Calculated properties

DFT (r2SCAN) run on Al7Ga2W2 (space group #12) finished: density of states at the Fermi energy including spin-orbit interaction = 0.28 per eV per atom
DFT (r2SCAN) run on Au4Ag3Mg (space group #139) finished: density of states at the Fermi energy including spin-orbit interaction = 0.29 per eV per atom